At the DFT-r2SCAN level, ScTiIrO6 (P-31c) shows a mean Bader basin volume (Sc) of 8.6 Å³, a mean Bader basin volume (Ti) of 6.8 Å³, a mean Bader basin volume (Ir) of 11.3 Å³ and a mean Bader basin volume (O) of 12.3 Å³.
According to r²SCAN+rVV10, KNaRuCl6 (P-31c) has an electron mass (in the ab plane) of 27 m_e and an electron mass (along c) of 38 m_e.
At the DFT-HSE06 level, F3 In2 (C2/m) shows a calculated band gap of 1.72 eV.
At the DFT-HSE06 level, Cl4 Cu1 V1 (P2/m) shows a sizes of the largest moments within atomic spheres (V) of 2.33 μB, a sizes of the largest moments within atomic spheres (Cu) of 0.54 μB and a sizes of the largest moments within atomic spheres (Cl) of 0.12 μB.